Task: estimate the the study of adsorption in HSE06+D4 (starting from r²SCAN's structures) result for the (001) surface of UAl2Si [P4/mmm].
Answer: adsorption energy of H by HSE06+D4 -0.14 eV

Q: What does the study of adsorption in HSE06+D4 (starting from r²SCAN's structures) give for the (001) surface of As₃Ge₅Pt₈Se₈ [P1] (remark: on one of two sides that nearly tie)?
A: The adsorption energy of H by HSE06+D4 is -0.68 eV and the adsorption energy of H less that of S by HSE06+D4 is -0.17 eV.

Q: What does the study of adsorption in HSE06+D4 (starting from r²SCAN's structures) give for the (110) surface of Ga₂N₄SrZn₂ [P4/m] (slab: large) (remark: at this coverage)?
A: The adsorption energy of H by HSE06+D4 is -0.51 eV.

Task: estimate the the study of adsorption in HSE06+D4 (starting from r²SCAN's structures) result for the (021) surface of AsCu₃S₃Se [Cm].
Answer: adsorption energy of H by HSE06+D4 -1.26 eV, adsorption energy of CH3 by HSE06+D4 -0.64 eV and adsorption energy of H less that of CH3 by HSE06+D4 -0.62 eV

Q: What does the study of adsorption in HSE06+D4 (starting from r²SCAN's structures) give for the (0001) surface of CaZr8Mo4Sn3B20 [R-3m]?
A: The adsorption energy of H by HSE06+D4 is 0.47 eV, the adsorption energy of CO by HSE06+D4 is -0.57 eV and the adsorption energy of H less that of CO by HSE06+D4 is 1.03 eV.

Task: estimate the the study of adsorption in HSE06+D4 (starting from r²SCAN's structures) result for the (11-20) surface of CdO₄Zn₃ [P3m1] (remark: at this coverage).
Answer: adsorption energy of H by HSE06+D4 -0.32 eV

Task: estimate the the study of adsorption in HSE06+D4 (starting from r²SCAN+rVV10's structures) result for the (210) surface of Ba₁₉Se₂₁ [P-1] (slab: large).
Answer: adsorption energy of H by HSE06+D4 -0.27 eV

Task: estimate the the study of adsorption in HSE06+D4 (starting from r²SCAN's structures) result for the (01-12) surface of MoO₉TiV₄ [P321] (remark: on one of two sides that nearly tie).
Answer: adsorption energy of H by HSE06+D4 -0.24 eV

Task: estimate the the study of adsorption in HSE06+D4 (starting from r²SCAN's structures) result for the (201) surface of KBa3Cu8S8 [Pm].
Answer: adsorption energy of H by HSE06+D4 -0.51 eV, adsorption energy of CH3 by HSE06+D4 0.25 eV and adsorption energy of H less that of CH3 by HSE06+D4 -0.76 eV

Q: What does the study of adsorption in HSE06+D4 (starting from r²SCAN's structures) give for the (001) surface of As₄Hf₃NbSi₄ [Pmma]?
A: The adsorption energy of H by HSE06+D4 is -0.53 eV, the adsorption energy of OH by HSE06+D4 is 0.08 eV and the adsorption energy of H less that of OH by HSE06+D4 is -0.61 eV.

Task: estimate the the study of adsorption in HSE06+D4 (starting from r²SCAN+rVV10's structures) result for the (010) surface of Bi3ScS6 [P21/c] (slab: large).
Answer: adsorption energy of H by HSE06+D4 0.21 eV

Task: estimate the the study of adsorption in HSE06+D4 (starting from r²SCAN+rVV10's structures) result for the (100) surface of CuInGeSe4 [I-4].
Answer: adsorption energy of H by HSE06+D4 0.50 eV

Task: estimate the the study of adsorption in HSE06+D4 (starting from r²SCAN's structures) result for the (001) surface of Cr₇O₁₂Rb₃ [C2/m].
Answer: adsorption energy of H by HSE06+D4 -0.24 eV

Task: estimate the the study of adsorption in HSE06+D4 (starting from r²SCAN's structures) result for the (001) surface of Cu5Si [C2/m].
Answer: adsorption energy of H by HSE06+D4 -0.06 eV, adsorption energy of CO by HSE06+D4 -0.52 eV and adsorption energy of H less that of CO by HSE06+D4 0.45 eV

Task: estimate the the study of adsorption in HSE06+D4 (starting from r²SCAN's structures) result for the (102) surface of BaCu4AsS2 [P4/mmm].
Answer: adsorption energy of H by HSE06+D4 0.35 eV, adsorption energy of CH3 by HSE06+D4 0.87 eV and adsorption energy of H less that of CH3 by HSE06+D4 -0.53 eV

Task: estimate the the study of adsorption in HSE06+D4 (starting from r²SCAN's structures) result for the (010) surface of NiP [Pbca].
Answer: adsorption energy of H by HSE06+D4 -0.54 eV, adsorption energy of CO by HSE06+D4 -1.01 eV and adsorption energy of H less that of CO by HSE06+D4 0.47 eV

Q: What does the study of adsorption in HSE06+D4 (starting from r²SCAN's structures) give for the (100) surface of Ni₂Sb [C2/m]?
A: The adsorption energy of H by HSE06+D4 is 0.00 eV, the adsorption energy of CO by HSE06+D4 is -1.23 eV and the adsorption energy of H less that of CO by HSE06+D4 is 1.23 eV.

Q: What does the study of adsorption in HSE06+D4 (starting from r²SCAN+rVV10's structures) give for the (010) surface of AgInS₂ [Pna2₁] (slab: large) (remark: at this coverage)?
A: The adsorption energy of H by HSE06+D4 is 0.72 eV.

Task: estimate the the study of adsorption in HSE06+D4 (starting from r²SCAN's structures) result for the (010) surface of Ga2TaSbO8 [C2/c].
Answer: adsorption energy of H by HSE06+D4 -0.68 eV

Task: estimate the the study of adsorption in HSE06+D4 (starting from r²SCAN's structures) result for the (001) surface of Pt₁₅Sn₂Ta₂Tm [I4/mmm].
Answer: adsorption energy of H by HSE06+D4 -0.68 eV, adsorption energy of S by HSE06+D4 -2.52 eV and adsorption energy of H less that of S by HSE06+D4 1.84 eV

Task: estimate the the study of adsorption in HSE06+D4 (starting from r²SCAN's structures) result for the (110) surface of chalcopyrite AlCuTe₂.
Answer: adsorption energy of H by HSE06+D4 0.60 eV, adsorption energy of CO by HSE06+D4 -0.65 eV and adsorption energy of H less that of CO by HSE06+D4 1.25 eV

Task: estimate the the study of adsorption in HSE06+D4 (starting from r²SCAN's structures) result for the (10-14) surface of NOTi₂ [R-3m].
Answer: adsorption energy of H by HSE06+D4 -0.48 eV

Q: What does the study of adsorption in HSE06+D4 (starting from r²SCAN's structures) give for the (100) surface of Hf3TaC4 [Pm-3m]?
A: The adsorption energy of H by HSE06+D4 is -0.40 eV.

Task: estimate the the study of adsorption in HSE06+D4 (starting from r²SCAN's structures) result for the (110) surface of LiP₃Si₂ [Cmc2₁] (slab: large).
Answer: adsorption energy of H by HSE06+D4 0.05 eV